DFT results

According to PBE+D3(BJ), Mo2S3Se in P3m1 (+3.6% shear strain between [11-20] and [0001]) (remark: doubtful) has a conduction-band effective mass of 0.57 mₑ.
According to r2SCAN, Nb2SnO6 in P-3m1 (at 6 GPa) (remark: doubtful) has a conduction-band effective mass of 1.68 mₑ.
At the GFN1-xTB (tight binding) level, rhombohedral ordered Sn0.2Si0.8C in R3m, rhombohedral shows a conduction-band effective mass of 0.66 mₑ.
According to PBEsol, cubic Ba2TiPbO6 in Fm-3m, cubic has a conduction-band effective mass of 0.37 mₑ.
According to PBEsol, Cd5STe4 in R3m (remark: doubtful: the gap is so narrow that the bands may be inverted) has a conduction-band effective mass of 0.05 mₑ.
According to r2SCAN, rhombohedral Tl3AsSe3 in R3m, rhombohedral has a conduction-band effective mass of 0.34 mₑ.
According to PBEsol, Zr3HfO8 in I-42m has a conduction-band effective mass of 0.79 mₑ.
At the rev-vdW-DF2 level, monoclinic ordered W0.5Mo0.5O3 in Pm, monoclinic (+2% biaxial strain in the (001) plane, other dimensions held) (remark: doubtful) shows a conduction-band effective mass of 0.98 mₑ.
At the rSCAN level, tetragonal CuAlSiSe4 in I-4, tetragonal shows a conduction-band effective mass of 0.22 mₑ.
At the MS2 level, rhombohedral GaS in R3m, rhombohedral (on the lattice of GaSe) shows a conduction-band effective mass of 0.20 mₑ.
According to PBEsol, orthorhombic ordered SnZr0.5Ti0.5O3 in Pmm2, orthorhombic (remark: doubtful) has a conduction-band effective mass of 0.32 mₑ.
At the r2SCAN level, orthorhombic AgLiTa2O6 in Cmmm, orthorhombic shows a conduction-band effective mass of 0.44 mₑ.
According to PBE, GeHf2O6 in C222 has a conduction-band effective mass of 0.63 mₑ.
At the r2SCAN level, triclinic ZnGe2O5 in P-1, triclinic shows a conduction-band effective mass of 0.28 mₑ.
At the r2SCAN level, B2NP in C2/m shows a conduction-band effective mass of 0.25 mₑ.
According to PBE, monoclinic HfSnTi2O8 in P2, monoclinic has a conduction-band effective mass of 3.86 mₑ.
When Mg2Pb (Fm-3m) at ambient pressure is measured, the electron mass is 0.04 m_e. At the r2SCAN level, Mg2Pb in Fm-3m (at 4 GPa) (remark: doubtful: the gap is so narrow that the bands may be inverted) shows a conduction-band effective mass of 0.24 mₑ.
According to PBEsol, monoclinic Ga6PAs5 in Cm, monoclinic has a conduction-band effective mass of 0.04 mₑ.
At the PBE+D3(BJ) level, monoclinic BiSbSeTe2 in Cm, monoclinic (+3% biaxial strain in the (001) plane, other dimensions held) (remark: doubtful: the gap is so narrow that the bands may be inverted) shows a conduction-band effective mass of 0.32 mₑ.
According to PBE, tetragonal LaScAl2O6 in I-42m, tetragonal has a conduction-band effective mass of 1.39 mₑ.
At the PBE level, rhombohedral ordered Na0.5Li0.5Ta0.5Nb0.5O3 in R3, rhombohedral (+3.6% biaxial strain in the (0001) plane, other dimensions held) shows a conduction-band effective mass of 1.24 mₑ.
At the GLLB-SC level, a sheet of ordered InSbS1.5TeSe0.5 shows a conduction-band effective mass of 0.56 mₑ.
At the PBEsol level, monoclinic Hf2TiGeO8 in P2, monoclinic (-1.5% uniaxial strain along [001]) (remark: doubtful) shows a conduction-band effective mass of 1.11 mₑ.
According to GLLB-SC, Tl2As2SnS6 in P-3 (-2.4% biaxial strain in the (0001) plane) has a conduction-band effective mass of 0.42 mₑ.